We ran r2SCAN+D3(BJ) on monoclinic C6H10F6N2Si (#13) (at a pressure of 8 GPa) and found that its electron band mass is 1.50 m_e.
When scheelite-type BaWO4 (initial space group I41/a) is calculated with HSE06 hybrid DFT, the calculated minimum direct band gap is 6.263 eV.
When trigonal ordered Cd0.125Hg0.375Zn0.5Te (#156) is calculated with SevenNet-0 (machine-learned potential), the bulk modulus B is 36 GPa.
We ran HSE06+D3 on orthorhombic Ta2Se5 (#59) (biaxial ε_∥ = -2%, (001) plane) and found that its calculated minimum direct band gap is 1.274 eV, its total energy per atom referenced to zero strain is 6.519 meV atom⁻¹ and its average in-plane normal stress (+ tensile, − compressive) is -1.455 GPa.
When wurtzite GaAs (#186) (applied [0001]–[1-100] shear of +5.4%) is calculated with r2SCAN meta-GGA, the strong-absorption edge at α = 10 × 10⁴ cm⁻¹ is 2.365 eV, the power reflection coefficient at 589 nm is 34.97 %, the RI at 589 nm is 3.876, the extinction coefficient k at 589 nm is 0.254, the RI at 193 nm is 1.361 and the extinction coefficient k at 193 nm is 2.836. When unstrained GaAs (cubic -43m, F-43m) is measured, the refractive index is 3.6.
We ran DFT (PBEsol) on tetragonal VAg8 (#139) (collinear AFM, moments changing sign from one (001) plane to the next) and found that its net magnetic moment μ is 0.00 μB/atom.
When tetragonal Al5Pt4Mn (#123) is calculated with MACE-MPA-0 (machine-learned potential), the lowest zone-centre optic mode frequency (negative when imaginary) is 38.45 1/cm.
When trigonal Nb3CoNi2Si3 (#156) is calculated with MACE-MPA-0 (machine-learned potential), the lowest zone-centre optic mode frequency (negative when imaginary) is 78.98 1/cm.
We ran DFT (PBEsol) on trigonal Rb3ClBr2 (#164) and found that its bulk modulus B is 15 GPa.
We ran HLE17 on monoclinic Ag2VPO6 (#12) (biaxial ε_∥ = -1%, (100) plane) (remark: doubtful) and found that its electron band mass is 4.52 m_e.
We ran rev-vdW-DF2 on trigonal VPt3Se6Te2 (#156) (uniaxial strain ε = +2% along [11-20]) and found that its net magnetic moment μ is 0.13 μB/atom.
When HfVO4 (I41md) (+0.5% uniaxial strain along [100]) is calculated with r2SCAN meta-GGA, the mean atomic volume is 11.2 Å^3/atom.
When zinc-blende BeS (biaxial ε_∥ = -0.75%, (111) plane) is calculated with SevenNet-0 (machine-learned potential), the total energy per atom referenced to zero strain is 1.028 meV atom⁻¹ and the average in-plane normal stress (+ tensile, − compressive) is -1.534 GPa.
When BaSrCd2Zn2N4 (Amm2) is calculated with DFT (PBEsol) (remark: without LO-TO splitting), the top zone-centre optical mode is 705 1/cm.
We ran MACE-MPA-0 (machine-learned potential) on SrZnSn (P-6m2) and found that its bulk modulus B is 37 GPa.
We ran HSE06@PBE on orthorhombic ordered AlP0.25As0.75 (#38) and found that its calculated E_gap is 1.96 eV.